According to PBE, ordered AlSb₀.₅As₀.₅ in P4̄m2, #115 has a transverse wave speed cT in a polycrystalline solid of 2.932 km/s and a θD^el of 324.0 K.
According to Vashishta (force field), wurtzite InP in P63mc has a transverse wave speed cT in a polycrystalline solid of 2.609 km/s and a θD^el of 293.3 K. As measured, InP (F-43m) has a transverse speed of sound of 3.08 km/s and a Debye temperature of 321 K.
According to LDA, ordered Si₀.₅Sn₀.₅ in Fm3̄m, #225 has a transverse wave speed cT in a polycrystalline solid of 2.160 km/s and a θD^el of 258.8 K.
At the PBE level, CdSb2 in Pna21 shows a transverse wave speed cT in a polycrystalline solid of 1.662 km/s and a θD^el of 165.7 K.